First-principles data

We ran TASK on r2SCAN geometries on Fd-3m diamond containing 2.8×10²¹ cm⁻³ of substitutional As (1.56% of all C sites) (periodic neutral impurities, r2SCAN lattice of the undoped host, spin-orbit coupling neglected) (remark: not checked against measurements) and found that its number of free electrons per dopant atom is 1.
When gaseous CrO2(OH)(OtBu) (name: (tert-butoxo)(hydroxo)dioxochromium) is calculated with binary-encounter-Bethe (BEB) theory on Hartree-Fock orbitals with an ωB97M-V threshold (remark: not checked against measurements; its ionization threshold is unsure), the total electron impact ionisation cross-section at 12 eV is 0.124 Å², the total electron impact ionisation cross-section at 15 eV is 0.756 Å², the total electron impact ionisation cross-section at 20 eV is 3.94 Å², the total electron impact ionisation cross-section at 30 eV is 9.71 Å², the total electron impact ionisation cross-section at 50 eV is 15.4 Å² and the total electron impact ionisation cross-section at 70 eV is 17.3 Å².